First-principles data

| Compound | Space group | Theory | Result | measured |
|---|---|---|---|---|
| HoCo₂Ge₂ | No. 139 | r2SCAN | density ρ 9.13 g cm⁻³; decomposition energy (negative if stable) -65 meV per atom; electronic density of states at the Fermi level N(E_F) 0.48 per eV per atom | - |
| SrPdTeO₆ | No. 149 | HSE06 | E_form -1.36 eV per atom | - |
| CaAl₂O₄ | No. 227 | r2SCAN | E_form -3.19 eV per atom | CaAl2O4 (P21/c): formation enthalpy -2327 kJ/mol, or -3.445 eV/atom (298 K) |
| Zr₂AsS (011̄5) surface | No. 160 | r2SCAN | specific surface energy 0.76 J m⁻² | - |